Zr4Si5Se (Cmcm); r2SCAN; volume 18 Å³ per atom
Zr3N2 (R-3c), H interstitial; r2SCAN; binding energy of one added H atom 0.74 eV; volume that one added H atom takes up 0.2 Å³; change of the cell's net moment with one H atom added 0.00 μB
Ga2Ni4CuSr4NaTe4O24 (P-1); r2SCAN+U (remark: the magnetic order is undecided); net moment 0.0 μB per atom
(100)-oriented Zn2MgO3 surface (Cmc2_1); r2SCAN; surface energy 1.2 J/m²
RuSi64 (P-43m); r2SCAN; net moment 0.0 μB per atom
Bi2InNi5 (I4/mmm); r2SCAN; bulk modulus 47 GPa
FeCO3 (C2/c); r2SCAN+U; energy of formation -1.6 eV per atom [expt.: FeCO3 (siderite, R-3c): formation enthalpy -740.57 kJ/mol (298 K)]
Ga2Ti3N2 (R-3m); r2SCAN; density 5.83 g/cm³; energy above competing phases 87 meV/atom; cohesive energy 5.44 eV/atom; states at Fermi level 0.54 per eV per atom
BiScS3 (R3c); HSE06 with spin-orbit coupling; excess of the least direct gap over the band gap by HSE06 with spin-orbit coupling 0.04 eV; narrowing of HSE06's band gap by spin-orbit coupling 0.82 eV
Ga24In7SbO48 (P1); HSE06; energy of formation -1.8 eV per atom
La2NS (R-3m); r2SCAN; density 6.16 g/cm³; energy above competing phases 33 meV/atom; cohesive energy 5.87 eV/atom; states at Fermi level 0.44 per eV per atom
Ti4In2GaC2 (P63/mmc); r2SCAN; energy of formation -0.7 eV per atom
WVCuO6 (R3); r2SCAN+U; net moment 0.0 μB per atom
vanadia (C2/m); r2SCAN+rVV10; net moment 0.0 μB per atom
Ti9Hf2AsO24 (P2); r2SCAN; density 5.44 g/cm³; energy above competing phases 46 meV/atom; cohesive energy 6.69 eV/atom
(121)-oriented ordered Ta0.25Nb0.75PtIn0.75Ga0.25 surface (I222); r2SCAN+rVV10 (remark: may be polar); surface energy 2.3 J/m²
Mo2NaO4F5 (Ama2); HSE06+D3; net moment 0.0 μB per atom
BaMgPO4F (P2_1/c); HSE06; calculated band gap 6.8 eV
Ca2ScGaO5 (Pnma); HSE06; calculated least direct gap 4.50 eV; density 3.89 g/cm³; energy above competing phases 7 meV/atom
Co2Mo2W3Sc4Li2Na (P4/mmm); PBEsol; bulk modulus 61 GPa
HfGe11S24 (P2); r2SCAN+rVV10; volume 24 Å³ per atom
(213)-oriented Ga2IrMn surface (I4/mmm); r2SCAN; surface energy 1.2 J/m²
BiAsS3 (Pnma); r2SCAN+rVV10; density 5.09 g/cm³; energy above competing phases 45 meV/atom; cohesive energy 3.24 eV/atom
Sr5Si3F (I4/mcm); r2SCAN; shear modulus 27 GPa; Young's modulus 66 GPa